alpha-GeSe, lead on the germanium site by HSE06 => only stable charge 0.00 e
zinc-blende InP (F-43m), Ce on In's site by HSE06 (remark: not checked against measurements) => only stable charge 0.00 e
AlGaSb₂ (P4̄m2, no. 115), phosphorus on the antimony site, ordered alloy by r²SCAN+rVV10 with HSE06 band edges => only stable charge 0.00 e
Al₄Sb₃As (P4̄3m, no. 215), bismuth on the antimony site, ordered alloy by DD-RSH-CAM => only stable charge 0.00 e
BiSbTe₃ (P2/m, no. 10), yttrium on the bismuth site, ordered alloy by HSE06 (remark: this method missed its lab check) => only stable charge 0.00 e
Ge4Se3S (P-1), Sn on Ge's site, an ordered alloy, on the 2i site with 1 S + 2 Se neighbours at a mean 2.53 Å by HSE06 => only stable charge 0.00 e
rock-salt PbSe, cadmium on the lead site by DD-RSH-CAM (remark: this method missed its lab check) => only stable charge 0.00 e